Calculated properties

SnLiBr3 in Cmc21, No. 36, sheet, 1 layer / DFT-HSE06 / ionization potential (IP): 6.96 eV